Calculated properties

At the PBEsol level, tetragonal Pd8Pt11Zn5 (P4/mmm) shows a density of 15.90 g/cm³ and a states at Fermi level of 0.82 per eV per atom. At the r²SCAN level, orthorhombic NaOs2O5Cl2 (Amm2) shows a largest atomic moment of 0.47 μB, a magnetisation of 0.00 T, a size of the spin polarisation at Fermi level of 0.0 % and a lead of parallel spins over the best other order of -7.8 meV per magnetic atom.